Computed values

## rock-salt YSe (Fm-3m)
DFT-r2SCAN results
density of states within about 0.2 eV of the Fermi energy: 0.492 states/eV per atom
Fermi velocity averaged over the Fermi surface: 8.552 10⁵ m/s
G_VRH: 35.20 GPa
VRH Young's modulus: 92.78 GPa
second-order elastic constant C11: 204.9 GPa
second-order elastic constant C12: 24.88 GPa

## LuOH (F-43m)
HSEsol results
computed Eg^dir: 5.464 eV
direction-averaged hole mass mh (harmonic mean): 1.395 m_e

## Pb4Zr3O10 (I4/mmm)
MACE-MPA-0 (machine-learned potential) results
lowest zone-centre optic mode frequency (negative when imaginary): -116.7 cm^-1

## C8H16N2O8S2 (P-1)
HSE06+D3 results
maximum first-shell bond length around hydrogen: 1.339 angstrom

## VTi3S4Te4 (P3m1), on the lattice of VSn3S4Te4
r2SCAN+rVV10 results
highest spin magnetic moment among all atomic sites: 1.638 Bohr magnetons

## BaHfN2O8 (P-3m1)
DFT-r2SCAN results
threshold energy for strong absorption (10 per micrometer): 5.072 eV
R at 589 nm: 8.725 %
n(589 nm): 1.838
extinction coefficient κ (λ = 589 nm): 0.000
n(193 nm): 2.374
extinction coefficient κ (λ = 193 nm): 0.384

## Co7Ni2Cu (P3m1), -1.2% uniaxial strain along [0001]
EAM (force field) results
strain energy: 1.363 meV/atom
uniaxial stress (tension positive): -3.245 GPa

## Cu4Zn5 (I4/mmm), +1% biaxial strain in the (001) plane
DFT-PBEsol results
density of states within about 0.2 eV of the Fermi energy: 0.216 states/eV per atom
mean in-plane stress (negative in compression): 0.692 GPa

## Sr2PtNiO6 (R-3)
DFT-HSE06 results
remark: doubtful: it includes the strain energy of another functional's geometry
ΔHf: -1.49 eV atom⁻¹

## Mg4La2PtLi (Amm2)
DFT-r2SCAN results
atomic volume: 24.6 Å3/atom

## TaNb2Ni2Al7 (Cm), +1% biaxial strain in the (100) plane
optB88-vdW results
computed VBM–CBM gap: 0.00 eV

## NiHf (Pm-3m), on the lattice of NiTi
DFT-PBEsol results
average nearest-neighbour interatomic distance: 2.572 angstrom
average Hf-site bond length (8 nearest neighbors): 2.572 angstrom

## Xe (P63/mmc), at 4.5 GPa
r2SCAN+D3(BJ)-ATM+SOC results
atomic volume: 41.4 Å3/atom

## TiNiGe4 (F222)
r2SCAN+rVV10 results
density of states within about 0.2 eV of the Fermi energy: 0.493 states/eV per atom

## In8As7Sb (P-4m2), +1.2% biaxial strain in the (001) plane
r2SCAN+D3(BJ)-ATM results
atomic volume: 29.2 Å3/atom

## CH6F6N3Sb (R-3m)
DFT (LDA) results
remark: doubtful
direction-averaged hole mass mh (harmonic mean): 6.314 m_e